Computed values

Task: estimate the ωB97M-V/SMD//B3LYP-D4 result for the second transition state in the aqueous oxidation of the Si-H bond of Si(SiH3)2(OH)-H (a cluster model of silicon) by ClO⁻ (3 further explicit waters, etchant at 1 mol/L, multistep oxidation; at this point: H-O forms, Si-H breaks and O-Cl breaks).
Answer: Wiberg bond order (WBO) of the silicon–hydrogen bond to the leaving group 0.62, IAO charge on the central Si atom 0.87 e and IAO atomic charge on the departing H atom -0.15 e

Q: What does ωB97M-V/SMD//B3LYP-D4 give for the first transition state in the aqueous cleavage of the Si-H bond of Si(SiH3)3-H (a cluster model of silicon) by HF (4 further explicit waters, etchant at 1 mol/L, associative path; at this point: Si-F forms and 2 H transfers) (remark: the vibrations don't confirm a saddle)?
A: The Wiberg bond order (WBO) of the silicon–hydrogen bond to the leaving group is 0.91, the IAO charge on the central Si atom is 0.30 e, the IAO atomic charge on the departing H atom is -0.14 e and the Si-F Wiberg bond order (forming bond) is 0.22.

Q: What does ωB97M-V/SMD//B3LYP-D4 give for the intermediate in the aqueous cleavage of the Si-H bond of SiH(SiH3)2-H (a cluster model of silicon) by HF (6 further explicit waters, etchant at 1 mol/L, associative path; at this point: adduct)?
A: The Wiberg bond order (WBO) of the silicon–hydrogen bond to the leaving group is 0.70, the IAO charge on the central Si atom is 0.43 e, the IAO atomic charge on the departing H atom is -0.29 e and the Wiberg bond order (WBO) of the new silicon–fluorine bond is 0.28.

Q: What does ωB97M-V/SMD//B3LYP-D4 give for the first intermediate in the aqueous cleavage of the Si-H bond of SiF3-H by OH⁻ with N(CH3)4⁺ (3 further explicit waters, etchant at 1 mol/L, its parts already together, associative path; at this point: adduct)?
A: The Wiberg bond order (WBO) of the silicon–hydrogen bond to the leaving group is 0.82, the IAO charge on the central Si atom is 1.75 e, the IAO atomic charge on the departing H atom is -0.26 e and the Wiberg bond order (WBO) of the new silicon–oxygen bond is 0.70.

Q: What does ωB97M-V/SMD//B3LYP-D4 give for the third transition state in the aqueous oxidation of the Si-H bond of SiH(OH)2-H by peracetic acid (3 further explicit waters, etchant at 1 mol/L, multistep oxidation; at this point: H-O forms, Si-H breaks and O-O breaks)?
A: The Wiberg bond order (WBO) of the silicon–hydrogen bond to the leaving group is 0.59, the IAO charge on the central Si atom is 1.43 e and the IAO atomic charge on the departing H atom is -0.21 e.